First-principles data

| crystal | symmetry | system | functional | remark | substitutional energy [eV] |
|---|---|---|---|---|---|
| In3Ga5As7Sb | P1 | Al substituting for Ga (site 2 of 5), 1 in 10 | GGA-PBEsol | - | -0.23 |
| La4NS3Cl3 | P63mc | Ge substituting for N, 1 in 4 | PET-OMat-S (machine-learned potential) | - | 5.88 |
| Na4GeO4 | P-1 | H substituting for O (site 2 of 4), 1 in 16 | r2SCAN+rVV10 | - | 5.73 |
| monoclinic NaInP (sodium indium phosphide) | C2/m | Si incorporated on the P sublattice, 1 of 12 replaced | r2SCAN+rVV10 | doubtful | 1.70 |
| tetragonal Mo5Sb4 (molybdenum antimonide) | I4/m | Pb incorporated on the Sb sublattice, 1 of 12 replaced | r2SCAN+rVV10+SOC | doubtful: it includes the strain energy of another functional's geometry | 0.90 |
| orthorhombic YCuPbS3 (yttrium copper lead sulfide) | Pnma | Sb incorporated on the Pb sublattice, 1 of 8 replaced | vdW-DF-cx | doubtful: it includes the strain energy of another functional's geometry | 2.08 |
| orthorhombic ScGa2AlN4 (scandium gallium aluminum nitride) | Cmmm | Ge incorporated on the Ga sublattice, 1 of 8 replaced | SevenNet-l3i5 (machine-learned potential) | - | 1.05 |
| Rh2Pt | P-3m1 | Ag substituting for Pt, 1 in 9 | HSE06 | - | 0.90 |